{"formula": "Nb2Pt2Ag5Pd3", "sg": "Cm, #8", "xc": "PET-MAD-S 1.6 (machine-learned potential)", "bulk modulus [GPa]": 134}
{"formula": "Lu4Zr3O12", "sg": "P1", "xc": "MACE-MPA-0 (machine-learned potential)", "bulk modulus [GPa]": 175}
{"formula": "Ba2Sr4Te5S", "sg": "P-1, #2", "xc": "MACE-MPA-0 (machine-learned potential)", "bulk modulus [GPa]": 34}
{"formula": "InAuNiSn", "sg": "C2/m, #12", "xc": "PBEsol", "bulk modulus [GPa]": 109}
{"formula": "Ag2IrCu21", "sg": "P2/m, #10", "xc": "PET-MAD-S 1.6 (machine-learned potential)", "bulk modulus [GPa]": 138}
{"formula": "BaAg2", "sg": "P6/mmm, #191", "xc": "PET-MAD-S 1.6 (machine-learned potential)", "bulk modulus [GPa]": 42}
{"formula": "Mn3Fe2Ge3", "sg": "P63/mcm", "xc": "MACE-MPA-0 (machine-learned potential)", "bulk modulus [GPa]": 103}
{"formula": "Y6Au5Sn", "sg": "Cmmm, #65", "xc": "PET-OMat-S (machine-learned potential)", "bulk modulus [GPa]": 77}
{"formula": "PdPtGe", "sg": "I-4m2, #119", "xc": "PET-MAD-S 1.6 (machine-learned potential)", "bulk modulus [GPa]": 165}
{"formula": "PdRuF6", "sg": "R-3, #148", "xc": "SevenNet-l3i5 (machine-learned potential)", "bulk modulus [GPa]": 20}
{"formula": "Sc2Ti2Ge2N", "sg": "I4/mmm, #139", "xc": "PET-MAD-S 1.6 (machine-learned potential)", "bulk modulus [GPa]": 112}
{"formula": "rutile hafnium oxide", "xc": "SevenNet-l3i5 (machine-learned potential)", "bulk modulus [GPa]": 214, "experiment": "HfO2 (PbCl2 type, Pnma): bulk modulus 340 GPa"}